Calculated properties

* amorphous Al2O3 between TiN(001) electrodes with 5.2 more O per nm², O atom (bonded to 2 Al at 1.83 to 1.91 Å and 1 Y at 2.26 Å; bonded to the added Y; 4.2 Å into the amorphous Al2O3 from the electrode's outer plane) at Y on Al's site (3.6 Å into the amorphous Al2O3 from the electrode's outer plane) in a stack: LAK ΔSCF on r2SCAN geometries (remark: atoms' shifts narrowly missed their lab check; one small model of the interface; the stack has a lower, rebuilt form; includes a wider rearrangement of the stack; atoms move off their sites; the oxide's binding energies are probably too high) XPS binding energy of O 1s with respect to the Fermi level, calibrated to a single experimental line 529.96 eV
* gaseous ReO3F, name: fluorotrioxorhenium: ωB97M-V//ωB97X-D3(BJ) Re 5d AO contribution to the excess-electron MO (optimized anion) 46 %, O 2p AO contribution to the excess-electron MO (optimized anion) 33 %, Re 6s AO contribution to the excess-electron MO (optimized anion) 12 %, F 2p AO contribution to the excess-electron MO (optimized anion) 6 %, rms radius of the added electron's orbital at the anion equilibrium geometry 1.6 Å
* monocation [Pb(NH₂OH)(OH)(H₂O)₂]⁺ in water solution, seesaw, singlet, ligand bound by 1 amine N, protonated at O on N; ligand, in any protonation state: hydroxylamine: B3LYP-D4/C-PCM with 12 explicit outer waters mean coordination bond length ⟨Pb–N(amine)⟩ 2.565 Å, average Pb–O distance to the hydroxo ligands 2.294 Å, mean Pb–O(aqua) distance 2.603 Å, number of hydrogen bonds donated to outer-sphere water molecules 6, number of hydrogen bonds accepted from outer-sphere water molecules 4
* amorphous InGaZnO4 with 6.9 OH per nm², surface Ga atom (bonded to 3 O, and to N of the adsorbate; 1.0 Å below the adsorbate-free surface's top heavy atom) beside reacted Zr(NMe2)4 (turned into C8H25N4Zr (with H from the slab, on Ga and O)), coverage 0.86 per nm²: HSE06 ΔSCF on r2SCAN+rVV10 geometries (remark: its lab check passed, but had no case like this; one small patch, and a learned potential made the glass; the surface is metastable, as it has a lower form; its calibration, in a metal, may not carry over; other products may be lower) Ga 2p3/2 binding energy (referenced to the vacuum level of the adsorbate-free surface, calibrated to one measured line) 1122.05 eV
* non-crystalline Ga-Zn oxide of metal composition Ga:Zn = 1:1, O atom (neighbours Ga at 1.83 Å (which has 3 O), Ga at 1.90 Å (4 O), Zn at 2.14 Å (5 O); 2.95 Å from the defect) at an O vacancy (charge +1; the missing O was bonded to 2 Ga and 1 Zn; nearest metals Ga at 1.9 Å, Zn at 1.9 Å, Ga at 2.5 Å, Zn at 3.0 Å and Ga at 3.4 Å): HSE06 on r2SCAN geometries (remark: not checked against measurements; a learned potential made the glass; this form is never the stable one in HSE06) A_iso(¹⁷O) -34.9 MHz, oxygen-17 principal hyperfine parameter A of smallest magnitude -21.2 MHz, intermediate-magnitude principal value of the ¹⁷O hyperfine tensor -21.5 MHz, ¹⁷O hyperfine principal value (largest in magnitude) -62.0 MHz
* a free-standing (-101) film of 8 cation layers cut from monoclinic (P21/c) HfO2, with 1 × (O replaced by 2 F) on each face per 35 Å² cell: r2SCAN+rVV10 (remark: not checked against measurements; the k-mesh can miss a band edge) ionisation potential averaged over the two faces 8.73 eV, average electron affinity (EA) of the top and bottom surfaces 4.02 eV, theoretical band gap Eg (counting any surface states) 4.71 eV
* 6-atom tin nucleus on α-cristobalite SiO₂(101) bearing 4.9 single (non-geminal) silanols per nm², unreacted adsorbed state: r2SCAN+rVV10 (remark: this method missed its lab check; the flat form isn't level) energy of the heaped or upright form less the flat-lying form -1.41 eV
* fourth intermediate in the aqueous cleavage of the Si-N bond of Si(NHSiH3)(NH2)2-NHSiH3 (a cluster model of silicon nitride) by HF2⁻, 3 further explicit waters, etchant at 1 mol/L, associative path; at this point: adduct: B3LYP-D4/C-PCM internuclear distance of the scissile Si–N bond to the leaving group 1.739 Å, internuclear separation R(Si–F) of the new bond 1.726 Å, ∠(new ligand–central atom–leaving group) 91 °
* added Al atom in a-SiN:H (H content 20 at.%), charge state +1, averaged over the lowest-energy site in each cell: r2SCAN (remark: this method missed its lab check; the glass is a bond-switching model; the guest binds to a flaw of the glass in some cells) distance from Al to its nearest neighbor 1.68 Å
* aqueous-phase silicon–oxygen bond cleavage by HF with participation of H₃O⁺ in hydrogen silsesquioxane modeled as the SiH₃–OSiH₃ cluster, 3 additional explicit water molecules, 1 M preassociated etchant, associative pathway: LC-ωPBE-D3(BJ)/SMD//B3LYP-D4 (remark: this method missed its lab check) G_rel of the reactant complex (RC) at 25 °C, with the infinitely separated reactants set to zero 37.2 kJ/mol, Gibbs free energy at 25 °C of adduct intermediate Int1 referenced to the infinitely separated reactants 55.8 kJ/mol, ΔG(separated reactants → adduct Int2) at 25 °C 29.2 kJ/mol, ΔGPC relative to isolated reactants (T = 25 °C) 21.1 kJ/mol
* amorphous Si3N4 with 4.3 NH2 and 4.3 NH per nm², reaction [C5H7O2]* + TiCl4 → Cl* + [C5H7O2]TiCl3 at a full inhibitor layer of acetylacetone (enol) (bound by Hacac + NH2* → C5H7O2* + NH3; 3.4 per nm²), 1.16 nm² cell: ωB97M-V//r2SCAN+rVV10 (remark: not checked against measurements; its edge-sharing tetrahedra may be unusually reactive; one patch of a glass that a learned potential made; the slab has a lower form) ΔE, separated reactants → adsorbed products -1.19 eV, ΔEr for non-interacting reactants going to non-interacting products -0.12 eV
* diamond cubic silicon [Fd-3m, cubic], Mn interstitial, spin magnetic moments of 5 and 4 μB in charge states +2 and +1, respectively: DD-r2SCAN + one-dimensional multiphonon theory with HSE06 coupling (remark: other routes probably dominate; such values missed their lab check badly, and real capture can be far faster) hole-capture cross section of the +1 charge state at 300 K, direct multiphonon process 6.6e-18 cm²
* non-crystalline Ga-Zn oxide of metal composition Ga:Zn = 5:1, O atom (neighbours Ga at 1.82 Å (which has 5 O), Zn at 1.89 Å (4 O), Zn at 1.99 Å (3 O); 2.48 Å from the defect) at an O vacancy (charge 0; the missing O was bonded to 2 Ga and 2 Zn; nearest metals Zn at 1.6 Å, Ga at 1.6 Å, Zn at 2.2 Å, Ga at 2.3 Å and Ga at 3.2 Å): HSE06 ΔSCF on r2SCAN geometries (remark: not checked against measurements; a learned potential made the glass) oxygen 1s core-level binding energy minus its mean value in the film without defects -1.43 eV
* gaseous GeF(NH2)2, name: diamidofluorogermanium: ωB97M-V//ωB97X-D3(BJ) Ge 4p AO contribution to the excess-electron MO (optimized anion) 38 %, Ge 4s AO contribution to the excess-electron MO (optimized anion) 27 %, N 2p AO contribution to the excess-electron MO (optimized anion) 19 %, F 2p AO contribution to the excess-electron MO (optimized anion) 6 %, H 1s AO contribution to the excess-electron MO (optimized anion) 5 %, rms radius of the added electron's orbital at the anion equilibrium geometry 1.8 Å
* AlN (wurtzite), Ca content 8.33% and Si content 8.33% of cation sites, (0001) film, biaxial strain ε = +3%, one quasi-random cation arrangement in an Al₄₀Ca₄Si₄N₄₈ cell: r2SCAN (remark: the same calculation in r2SCAN+rVV10 missed its lab check) squared thickness-mode coupling factor k_t² 14.9 %
* non-crystalline In-Zn oxide of metal composition In:Zn = 1:5, O atom (bonded to 1 In and 3 Zn; 2.78 Å from the defect) at an O vacancy (charge +2; the missing O was bonded to 4 Zn; nearest metals Zn at 2.0 Å, Zn at 2.4 Å, Zn at 2.4 Å, Zn at 2.5 Å and Zn at 3.2 Å): r2SCAN (remark: not checked against measurements; a learned potential made the glass; includes a lasting rearrangement of the glass; without the cell's charged background, about 0.2 eV higher per unit of positive charge; with the core hole its sign may differ) initial-state O 1s core-level binding energy shift relative to the O average in the defect-free film 0.50 eV, defect-induced initial-state shift in the O 1s binding energy of the same atom 0.31 eV
* wurtzite GaN with Ca on 16.7% of the cation sites and Nb on 8.33% of the cation sites, stress-free, one quasi-random Ga36Ca8Nb4N48 cell, single domain: HSE06 (remark: the same calculation in r2SCAN+rVV10 missed its lab check) piezo coefficient d33 5.9 pm/V, piezo coefficient d31 -2.6 pm/V, piezo coefficient d15 -4.0 pm/V, d33,f with in-plane substrate clamping, along c 3.78 pm/V
* free-standing monolayer 1H-WSe2 with a vacancy of one W and all its six Se neighbours, 2D periodic supercell with 74 atoms: r2SCAN+rVV10 top filled electronic level, measured from the vacuum level -5.24 eV, LUMO level (vacuum level = 0) -4.92 eV
* gas-phase reaction [GaMe2(OAc)]2 → 2 GaMe2(OAc): CCSD(T)//PBE0-D3(BJ) (remark: not checked against measurements) dissociation enthalpy ΔH at 298 K 79.0 kJ/mol
* ionization equilibrium WO(O₂)(OH)₂(H₂O)₂ ⇄ H⁺ + WO₂(O₂)(OH)⁻ + 2 H₂O in aqueous medium, ligand, in any protonation state: peroxide: ωB97M-V/C-PCM//B3LYP-D4 with no outer waters and a literature proton hydration energy (remark: the same calculation in ωB97M-V/SMD missed its lab check) ionisation constant pKa at 25 °C -0.9
* non-crystalline In-Ga oxide of metal composition In:Ga = 2:1, O atom (bonded to 3 In and 1 Ga at 1.87 to 2.33 Å), defect-free, melt-quenched sample 1: r2SCAN (remark: such values missed their lab check; a learned potential made the glass) nuclear quadrupole coupling constant C_Q of ¹⁷O 2.81 MHz, asymmetry parameter of the nuclear quadrupole interaction 0.14
* rutile TiO2, (101) film strained 50% of the way to the lattice of IrO2, space group P21/c: DD-PBE0 on r2SCAN+rVV10 geometries (remark: not checked against measurements) theoretical band gap Eg 3.02 eV
* aqueous [PtCl5(H2O)]⁻, octahedral, singlet: B3LYP-D4/C-PCM with 12 explicit outer waters Pt–Cl bond length (avg.) 2.357 Å, mean Pt–O(aqua) distance 2.077 Å, number of hydrogen bonds donated to outer-sphere water molecules 2, number of hydrogen bonds accepted from outer-sphere water molecules 5
* substitutional Pt atom in the top layer of Rh(100): r2SCAN+rVV10 on rescaled rev-vdW-DF2 geometries (remark: the same calculation in rev-vdW-DF2 missed its lab check on pure metals) reaction energy ΔE for host + Pt(s) → Pt-substituted host + Rh(s) -0.43 eV, seg. energy (ref. like site at depth 3.7 Å, negative favors this site) -0.35 eV
* stack of monoclinic HfO2(001) between TiN(111) electrodes, IF2: LAK (remark: one small model of the interface; the same calculation in HSE06 failed its lab check on electron barriers) EF − E_VBM of the oxide 3.76 eV
* amorphous oxide with a metal composition of In:Ga:Zn = 3:1:2, O atom (neighbours Zn at 1.99 Å (which has 5 O), In at 2.06 Å (5 O), In at 2.19 Å (6 O); 2.74 Å from the defect) at interstitial H (charge -1; as H on metal; nearest metals Ga at 1.6 Å, In at 2.2 Å, Zn at 3.2 Å, Zn at 3.3 Å and Zn at 3.3 Å): LAK ΔSCF on r2SCAN geometries (remark: not checked against measurements; a learned potential made the glass; usually not the lowest form at this charge; without the cell's charged background, about 0.2 eV higher per unit of positive charge) oxygen 1s core-level binding energy minus its mean value in the film without defects -0.78 eV
* fluorine-on-oxygen substitutional defect in Ga₂O₃ (amorphous), O site, originally CN = 3 with r(O–Ga) = 1.82, 1.91, 1.95 Å: HISS (remark: a learned potential made the glass; not checked against measurements; one site in one model; the ion has left its site, so it's more like an interstitial near a neutral vacancy) (1+/1-) CTL below the CBM 0.03 eV
* substrate-free HfO₂ film with a thickness of 6 cation layers, cut parallel to the (001) plane of the polar Pca21 crystal, polar along c, 1×2 in-plane supercell, 2 ion pairs adsorbed (OH⁻ on the positive side, H⁺ on the negative side), 1 substitutional magnesium on hafnium sites and 1 oxygen vacancy per 52 Å² supercell, dopants in the cation plane nearest the positive polar surface: one-shot HSE06 on r2SCAN+rVV10 orbitals and geometries (remark: the same calculation in r2SCAN+rVV10 missed its lab check; the doped film is only metastable with the dopants in the middle) segregation energy from the film's middle (negative if favorable) -0.513 eV per Mg
* aqueous conversion of [Ni(S2O3)(H2O)5] (octahedral, triplet, ligand bound by 1 S) to [Ni(S2O3)(H2O)4] (octahedral, triplet, ligand bound by 1 S and 1 sulfuryl O), balanced by liquid water; ligand, in any protonation state: thiosulfate: r2SCAN-D4/SMD//B3LYP-D4 with no outer waters (remark: not checked against measurements) standard-state Gibbs free energy change (25 °C) 2.7 kJ/mol
* La-substituted Ga₀.₇₅Sc₀.₂₅N in the layered hexagonal phase, kept flat, with La at 16.7% cation-site occupancy, fully relaxed Ga₂₈Sc₁₂La₈N₄₈ supercell, one special quasi-random structure: r2SCAN+rVV10 (remark: not checked against measurements) cell length a 3.559 Å, cell parameter c 4.815 Å
* initially bare Ru(0001), after adsorbing 11.9 H per nm², 0.76 nm² cell: r2SCAN+rVV10 (remark: from a provisional projection) initial-state average ICOHP of the back bonds to Ru left unbroken, for surface Ru that gains 2 added H neighbours -1.57 eV, bond-averaged ICOHP for intact back bonds from surface Ru with 2 added H to neighboring Ru, after modification -1.45 eV
* gaseous Fe(OH)(Me-amd), name: (N,N'-dimethylacetamidinato)(hydroxo)iron: binary-encounter-Bethe (BEB) theory on Hartree-Fock orbitals with an ωB97M-V threshold (remark: not checked against measurements; Hartree-Fock's electronic state may differ from DFT's) total electron-impact ionization cross section at the peak 18.5 Å², electron energy E_max at peak ionization cross section 85 eV